| compound | symmetry | system | theory | G_VRH [GPa] | polycrystalline Young's modulus (Hill) [GPa] | elastic tensor component C11 [GPa] | elastic tensor component C12 [GPa] | elastic tensor component C13 [GPa] | elastic tensor component C33 [GPa] | experimental value |
|---|---|---|---|---|---|---|---|---|---|---|
| hexagonal-diamond Ge | - | lonsdaleite-type starting structure | PET-MAD-S 1.6 (machine-learned potential) | 38.00 | 94.02 | 114.6 | 38.59 | 22.77 | 139.2 | Ge (Fd-3m): shear modulus 54.8 GPa; Ge (cubic, Fd-3m): Young's modulus 130.3 GPa (298 K) |
| Cu3AgTi2 | P3m1 | - | EAM (force field) | 32.57 | 88.63 | 144.4 | 97.58 | 70.08 | 190.5 | - |